DFT results

* Li4Hf3S8 [R-3m]: r2SCAN + spin-orbit coupling valence-band spin splitting 0.00 meV, spin-splitting coefficient αVB 0.00 eV Å, SOC-induced conduction-band spin splitting 0.00 meV, conduction-band spin-splitting coefficient α 0.00 eV Å
* Ni3Cr(PO4)4 [Pm]: r2SCAN+U Vzz(Cr) -10.0 ×10²¹ V/m², electric field gradient asymmetry η at the chromium nucleus 0.90, unsigned quadrupole coupling constant (QCC) of Cr 36.3 MHz, max. NQR freq. (Cr) 20.4 MHz
* La3Mn2N5 [Immm]: hybrid DFT (HSE06) calculated energy gap 0.50 eV
* KNa5Se3 [Cmcm]: r2SCAN+rVV10 shifted to the HSE06 gap refractive index na at 589 nm 2.04, refractive index nb at 589 nm 2.05, index of refraction for c-polarized light (589 nm) 2.05